[PBE+D3(BJ)] LiLaPCl [R3m], on the lattice of LiDyPCl: average nearest-neighbour interatomic distance = 2.659 Å, mean distance d_avg of the 6 nearest atoms from the La site = 2.861 Å
[PBE] BaMnF4 (barium manganese fluoride) [Cmc2_1, orthorhombic], fixed BaCuF4 cell: average nearest-neighbour interatomic distance = 2.157 Å, mean distance d_avg of the 6 nearest atoms from the Mn site = 2.107 Å